First-principles data

We ran r2SCAN on substitutional carbon on the nitrogen site in In2NP (R3m, #160) (1 in every 7 substituted) and found that its lattice constant a is 3.815 Å, its lattice parameter c is 19.40 Å, its ⟨d⟩ from the doped site to its 4 NNs is 2.235 Å and its relative change in mean atomic volume is -0.113 %.
When In2AlGaP2As2 (Fmm2, #42) is calculated with r2SCAN, the lattice constant a is 8.133 Å, the b lattice parameter is 8.189 Å and the lattice parameter c is 11.62 Å.